Calculated properties

r2SCAN-D4/SMD//B3LYP-D4 run on aq. reaction yielding HCl + P(O)(OH)2(OGe(OH)3) from H3PO4 + GeCl(OH)3, 1 mol dm⁻³ in pure water, undissociated forms, no explicit solvent (remark: checked against only a few measurements) finished: ΔG_rxn at 25 °C = 34.8 kJ/mol
PBE0-D3(BJ)/SMD//B3LYP-D4 run on conversion of HF + SiF2(NH2)(N(SiH3)2) to SiF3(NH2) + SiH3(NHSiH3) in water, 1 mol dm⁻³ in pure water, undissociated forms, no explicit solvent (remark: checked against only a few measurements; the continuum hydrates HF too weakly) finished: ΔG_rxn at 25 °C = -62.6 kJ/mol
LC-ωPBE-D3(BJ)/SMD//B3LYP-D4 run on conversion of H2O2 + Zr(OH)3(OZrF(OH)2) to ZrF(OH)2(OOH) + Zr(OH)4 in water, 1 mol dm⁻³ in pure water, undissociated forms, no explicit solvent (remark: checked against only a few measurements) finished: ΔG_rxn at 25 °C = 8.7 kJ/mol
r2SCAN-D4/SMD//B3LYP-D4 run on formation of CH3COOH and GeH(GeH3)2(OSiH3) from CH3C(O)OOH and GeH(GeH3)2(SiH3) in aqueous solution, 1 mol dm⁻³ in pure water, undissociated forms, no explicit solvent (remark: checked against only a few measurements) finished: ΔG_rxn at 25 °C = -398.6 kJ/mol